formula, symmetry, system, theory, remark, result
ZnCdSSe, Pm, -1% uniaxial strain along [010], PET-OMAD-S+D3(BJ) (machine-learned potential), -, E_strain 0.452 meV per atom; uniaxial stress (tension positive) -0.631 GPa
Ti₃MoAl₈, Imm2, "(001) biaxial strain, ε∥ = +3%, ε⊥ = 0", DFT (PBE), -, "near-Fermi-level density of states (DOS, window half-width ≈ 0.4 eV) 0.592 states/eV per atom"
YLu₃Ni₄Sb₄, P4̄3m, under 3 GPa, r2SCAN meta-GGA, -, atomic volume 19.8 Å³ per atom
Ti₃V₃GaGe, R3, -, r2SCAN meta-GGA, doubtful: it includes the strain energy of another functional's geometry, ΔEf -0.30 eV/atom